BaSr3Ir2O8 [Amm2, No. 38] by SevenNet-l3i5 (machine-learned potential) (remark: doubtful: the cell and its end members may not have kept one structure) -> energy relative to the composition-weighted average of Ba2IrO4 and Sr2IrO4 in their I4/mmm forms 7.842 meV atom⁻¹
Ba3SrIr2O8 [Amm2, No. 38] by SevenNet-l3i5 (machine-learned potential) (remark: doubtful: the cell and its end members may not have kept one structure) -> energy relative to the composition-weighted average of Ba2IrO4 and Sr2IrO4 in their I4/mmm forms 6.626 meV atom⁻¹